Calculated properties

## monoclinic CaNbSi2O7 [#5]
r²SCAN results
Curie point: 9.0 K
mean-field transition temperature T_MF: 12 K
T_CW: 12 K
spin-wave bandwidth: 11 meV
spin-wave stiffness: 29 meV Å²
exchange stiffness constant A_ex: 0.09 pJ/m

## La3Pd4Ga2 [C2/m]
r²SCAN results
L* value: 76
redness (a*): 4
colour coordinate b*: 8
C*_ab: 9

## hexagonal Ti2CBi [#194]
r²SCAN results
mean atomic volume: 16 Å³ per atom

## monoclinic YMg9Zn3 [#12]
r²SCAN results
number of electrons outside the atoms per formula unit: 0.55

## orthorhombic Nb6InSn [#38]
r²SCAN results
remark: metallic, and in good metals electrons carry most of the heat
K/μ: 2.57
longitudinal sound velocity: 5.27 km/s
shear wave velocity: 2.67 km/s
Debye velocity: 2.99 km/s
Debye temperature: 335 K
theoretical minimum κ_L: 0.84 W m⁻¹ K⁻¹

## CsZnBr3 [C2/m]
r²SCAN+rVV10 results
calculated minimum direct band gap: 4.26 eV

## La3O4At [P4/mmm]
r²SCAN shifted to the HSE06 gap + spin-orbit coupling results
photon energy hν at the 1 per micron onset of direct absorption: 3.55 eV
calculated energy difference ΔE (absorption onset minus band gap): 0.26 eV
photon energy hν at the 10 per micron onset of direct absorption: 4.54 eV
direct contribution to the absorption coefficient at 589 nm: 0.00 per μm
limiting efficiency of a 0.5-micrometre-thick solar cell based on the direct absorption spectrum: 1.0 %

## monoclinic Sr3Zn2Al4 [#12]
r²SCAN results
imaginary dielectric function ε_2 (interband only) at 0.5 eV: 47
imaginary dielectric function ε_2 (interband only) at 0.75 eV: 32
imaginary dielectric function ε_2 (interband only) at 1 eV: 29
imaginary dielectric function ε_2 (interband only) at 1.25 eV: 29
imaginary dielectric function ε_2 (interband only) at 1.5 eV: 20
imaginary dielectric function ε_2 (interband only) at 2 eV: 18

## MgZr2N3 [Pnma]
r²SCAN results
imaginary dielectric function ε_2 (interband only) at 0.5 eV: 15
imaginary dielectric function ε_2 (interband only) at 0.75 eV: 10
imaginary dielectric function ε_2 (interband only) at 1 eV: 9.4
imaginary dielectric function ε_2 (interband only) at 1.25 eV: 5.4
imaginary dielectric function ε_2 (interband only) at 1.5 eV: 3.2
imaginary dielectric function ε_2 (interband only) at 2 eV: 1.7

## monoclinic Na4Mn2(P2O7)F6 [#13]
HSE06 results
magnitude of the largest Mn magnetic moment within atomic spheres: 3.28 μ_B

## orthorhombic cesium lead bromide
r²SCAN+rVV10 results
compression modulus: 19 GPa
observed: bulk modulus = 15.5 GPa

## orthorhombic V9GaGeSi [#25]
r²SCAN results
mean atomic volume: 13 Å³ per atom